compound; symmetry; system; theory; remark; result
bare (0001) surface of α-quartz SiO2, capped by siloxane (Si–O–Si) bridges; -; "etch step (*O)2SiF2 + HF(g) + H2O(g) → (*O)SiF3 + *OH + H2O(g) (HF breaking the Si-O back bond, with H2O as the proton's relay; once the site has reacted with 2 HF), in-plane cell area of 1.44 nm²"; HSE06-D3(BJ)//r2SCAN+rVV10; one edge is a state of the slab's back; vacuum-aligned lowest unoccupied level of the product slab, free of gaseous products -2.12 eV
single Zn atom adsorbed at an A-type, square-microfaceted step of Co(0001); -; -; transition-state theory on r2SCAN+rVV10 with RPBE's prefactor; this method missed its lab check on barriers; "ledge-diffusion hop rate per path along the step bottom at 25 °C 7.2e+09 s⁻¹; ledge-diffusion hop rate per path along the step bottom at 100 °C 2.4e+10 s⁻¹; ledge-diffusion hop rate per path along the step bottom at 250 °C 9.6e+10 s⁻¹"
HfO2; Pca21; C on O's site next to a vacancy of O, charge +3, spin 1/2, on the O site with 3 Hf at a mean 2.10 Å and the O site with 4 Hf at a mean 2.18 Å, about C1 symmetry; HSE06; the electron may be partly the host's own; "total carbon spin population 0.66 electrons; total hafnium spin population 0.11 electrons; total oxygen spin population 0.23 electrons"
diamond-cubic Ge; Fd-3m; Al on Ge's site next to interstitial Li, at the measured lattice, charge 0, atom: Al with 4 Ge at 2.41 to 2.49 Å and 1 Li at 2.55 Å, part of the defect; PBEsol ΔSCF on r2SCAN geometries; "such values missed their lab check, which had only other elements; one k-point can split like atoms by about 0.3 eV"; Al 2p core-level shift with respect to Al_Ge in the -1 charge state 0.35 eV